Ga3Ni2Zr (space group P6/mmm, hexagonal) | r²SCAN | imaginary part of the dielectric constant due to interband transitions at 3 eV 16 | imaginary part of the dielectric constant due to interband transitions at 5 eV 12
CaSbF5 (space group Cc) | r²SCAN | volume per atom 16.6 A^3/atom
Pd12CuZn3 (space group P4/mmm) | r²SCAN | E_form -0.26 eV/atom
RuZn5 (space group Cmmm, orthorhombic) | r²SCAN | ⟨V_Bader⟩(Ru) 17.5 Å3 | ⟨V_Bader⟩(Zn) 12.9 Å3
O9P3Pd (space group P-1, triclinic) | HSE06 | largest absolute integrated magnetization in any Pd atomic sphere 0.63 Bohr magnetons
Mg5Pd4Pt (space group P4/mmm) | r²SCAN | imaginary part of the dielectric constant due to interband transitions at 0.5 eV 39 | imaginary part of the dielectric constant due to interband transitions at 0.75 eV 19 | imaginary part of the dielectric constant due to interband transitions at 1 eV 13 | imaginary part of the dielectric constant due to interband transitions at 1.25 eV 9.8 | imaginary part of the dielectric constant due to interband transitions at 1.5 eV 9.1 | imaginary part of the dielectric constant due to interband transitions at 2 eV 9.3
Br7Cs3Sb (space group P4/mbm, tetragonal) | r2SCAN+rVV10 | average Bader charge of Cs 0.86 e | average Bader charge of Sb 1.59 e | average Bader charge of Br -0.60 e
AgAl2LaPt (space group P4/nmm, tetragonal) | r²SCAN | K_0 101 GPa
YIrAs (space group P-62m) | r²SCAN | yttrium 4d density of states at the Fermi energy per eV per yttrium atom 0.41 | iridium 5d density of states at the Fermi energy per eV per iridium atom 0.44 | arsenic 4s density of states at the Fermi energy per eV per arsenic atom 0.029 | arsenic 4p density of states at the Fermi energy per eV per arsenic atom 0.17
GeMn4V3 (space group Pmmm, orthorhombic) | r²SCAN | m(Ge) -0.06 Bohr magnetons
Cs2MnS4Sn (space group Fddd, orthorhombic) | r2SCAN+rVV10 shifted to the HSE06 gap | n_∞ 2.00 | electronic part of the relative permittivity (ε_el) 3.98 | refractive index at 589 nm 2.07 | birefringence in the long-wavelength limit 0.108 | birefringence (λ = 589 nm) 0.123 | constringence 19
As4Rh6Y (space group P-6m2, hexagonal) | r²SCAN | electron occupation of the 4d subshell per yttrium atom 2.1 | centre of gravity of the occupied Y 4d states with respect to the Fermi energy -3.46 eV | electron occupation of the 4d subshell per rhodium atom 8.3 | centre of gravity of the occupied Rh 4d states with respect to the Fermi energy -3.01 eV | electron occupation of the 4s subshell per arsenic atom 1.5 | centre of gravity of the occupied As 4s states with respect to the Fermi energy -12.62 eV